Simulation summary

Bi$_{2}$IrO$_{5}$ in Immm / r2SCAN+rVV10 / formation energy: -1.19 eV/atom
CaY2Ti2O7 in Cm / r2SCAN+U / density: 4.73 g/cm³ / energy above competing phases: 49 meV/atom
Y$_{3}$InN$_{4}$ in P3m1 / r²SCAN / density: 6.09 g/cm³ / energy above competing phases: 27 meV/atom / cohesive energy: 5.71 eV/atom / states at Fermi level: 0.08 per eV per atom
YPt$_{2}$P$_{2}$ in I4/mmm, no spin / r2SCAN+rVV10 / density: 10.77 g/cm³ / cohesive energy: 5.64 eV/atom / states at Fermi level: 0.286 per eV per atom
Sc$_{3}$CrC$_{4}$ in P6$_{3}$/mmc / r²SCAN / volume: 11.7 Å³/atom
Sr$_{2}$RuIO$_{6}$ in P-1 / r²SCAN / calculated band gap: 0.00 eV
Mn$_{5}$PtAs$_{2}$ in P4mm / r2SCAN+rVV10 / largest atomic moment: 3.81 μB / magnetisation: 0.33 T / size of the spin polarisation at Fermi level: 19 % / lead of parallel spins over the best other order: -74 meV per magnetic atom
Ge$_{2}$SbTe$_{2}$ in R-3m / vdW-DF3-opt2 / formation energy: -0.06 eV/atom